compound, system, functional, remark, result
"metal–ferroelectric–metal stack (P4mm PbZr0.5Ti0.5O3 (001) film, TiN (001) electrodes, short-circuited)", "16 cation planes thick, ending in (Zr,Ti)O2 below and PbO above, ordered alloy, rock-salt TiN strained to fit the film, abrupt single-domain model", LDA on r2SCAN+rVV10 geometries, "not checked against measurements; the electrode is strained by up to 5.5%; sensitive to spin; a band edge may be pinned at the Fermi level; carriers spilled into the film in r2SCAN+rVV10, so barriers and fields reflect a pinned band edge, not the interface; electrons in the film probably pin an interface's barrier", change in mean electron barrier of both interfaces on polarization reversal (P_up − P_down) 0.34 eV
a shorted capacitor of polar (Pca21) Hf0.5Zr0.5O2 (001) between Ti-ended TiN(111) electrodes, "8 cation planes thick, ordered alloy, rock-salt TiN strained to fit the film, abrupt single-domain model, polarization counted from cubic fluorite, with Al in place of the metal of the electrode's first plane at its top interface", r2SCAN+rVV10, not checked against measurements; electrons in the film probably pin an interface's barrier, change in mean electron barrier of both interfaces on polarization reversal (P_up − P_down) 0.03 eV
Pt(111)/wz-Al0.67Sc0.33N(0001)/Pt(111) heterostructure under short-circuit conditions, "8 cation planes thick, ordered alloy with zigzag chains of the rarer cation, fcc Pt strained to fit the film, abrupt single-domain model, with 1 N removed and 1 O added for each outermost cation at its top interface", LDA on r2SCAN+rVV10 geometries, "not checked against measurements; a band edge is near the Fermi level in r2SCAN+rVV10, so carriers may spill into the film", change in mean electron barrier of both interfaces on polarization reversal (P_up − P_down) -1.15 eV
short-circuited Rh(111)/Hf0.5Zr0.5O2(111)/Rh(111) capacitor with the film in the ferroelectric Pca2_1 phase, "6 cation planes thick, ordered alloy, fcc Rh strained to fit the film, abrupt single-domain model, polarization counted from cubic fluorite, with 1/2 O added for each outermost cation at its top interface", RPBE on r2SCAN+rVV10 geometries, not checked against measurements, change in mean electron barrier of both interfaces on polarization reversal (P_up − P_down) 0.08 eV; E_up − E_down per unit area -0.38 J m⁻²
shorted metal-ferroelectric-metal structure of Pca2_1 Hf0.5Zr0.5O2(001) with O-terminated IrO2(100) as top and bottom electrodes, "8 cation planes thick, ordered alloy, rutile IrO2 strained to fit the film, abrupt single-domain model, polarization counted from cubic fluorite, with 1/2 O added and 1/2 H added for each outermost cation at its top interface", PBEsol on r2SCAN+rVV10 geometries, not checked against measurements; sensitive to spin, change in mean electron barrier of both interfaces on polarization reversal (P_up − P_down) 0.89 eV